Simulation summary

scalar-relativistic PBE0 run on free pair of neutral phosphorus and rhodium atoms, lowest electronic state found, head-on collision, by centre-of-mass energy (remark: not checked against measurements) finished: distance of closest approach (at 1 eV) = 1.601 Å, distance of closest approach (at 3 eV) = 1.538 Å, distance of closest approach (at 10 eV) = 1.406 Å, distance of closest approach (at 30 eV) = 1.227 Å, distance of closest approach (at 100 eV) = 0.996 Å, distance of closest approach (at 300 eV) = 0.777 Å